First-principles data

| Formula | Symmetry | System | Theory | Remark | Bond distance r_B–N (bond with the largest elongation, ε_tensile = 19.1%) [Å] | Bond distance r_B–N (bond with the largest elongation, ε_tensile = 20.3%) [Å] | Bond distance r_B–N (bond with the largest elongation, ε_tensile = 21.6%) [Å] |
|---|---|---|---|---|---|---|---|
| aluminum nitride | P6₃mc | periodically ordered alloy containing 1 B_Al per 8 Al lattice sites, hexagonal wurtzite, P3m1-symmetric Al₇BN₈ cell with no net charge, stretched along [0001], free of lateral and shear stress | DFT-r2SCAN | the structure may change to another form before the highest stress | 3.233 | 3.195 | 3.244 |